Computed values

With PBEsol, we obtain for the (10-10) surface of YAuO2 (space group R-3m) (10.2 Å film) a surface energy of 1.76 J/m².
Calculations on a (0001)-oriented Sc4RhNi2 surface (space group R-3m) (14.4 Å slab) with PBEsol yield a surface energy of 1.08 J/m².